Simulation summary

dissociation of adsorbed MoOCl₄ into adsorbed MoCl₄ and O on B-precovered Mo(110) (23.2 B atoms per nm²), 1.12 nm² surface supercell by harmonic transition-state theory on RPBE//rev-vdW-DF2 (remark: an adsorbed state may be short-lived; an earlier saddle may be higher; may be too fast, as any rise to the separated fragments isn't counted) -> log10 k_f(200 °C) in s⁻¹ 6.2, log10 k_f(300 °C) in s⁻¹ 7.4, log10 k_f(400 °C) in s⁻¹ 8.3
reaction Ru(C2H5)Cp(CO)2* → Ru(C2H5)Cp(CO)* + CO* on Ru(0001) precovered with 1.3 (Cp) per nm², 1.59 nm² surface supercell by harmonic transition-state theory on r²SCAN+rVV10//rev-vdW-DF2 (remark: the same calculation in rev-vdW-DF2 missed its lab check on clean surfaces' barriers; may be too fast, as any rise to the separated fragments isn't counted) -> log10 k_f(200 °C) in s⁻¹ 12.1, log10 k_f(300 °C) in s⁻¹ 12.2, log10 k_f(400 °C) in s⁻¹ 12.3, common logarithm of the reaction probability per surface collision from the gas phase at 300 °C, layer blocking not included 0.0
elementary step SiN(C(CH₃)(NCH₃))(CH₃)* → Si* + Me-amd* over Ir(111), Me-amd: N,N'-dimethylacetamidinate by harmonic transition-state theory on RPBE//rev-vdW-DF2 -> log10 k_f(200 °C) in s⁻¹ 7.3, log10 k_f(300 °C) in s⁻¹ 8.2, log10 k_f(400 °C) in s⁻¹ 8.9, common logarithm of the rate constant of the back reaction in s⁻¹ per site, at 300 °C and unit coverages 7.6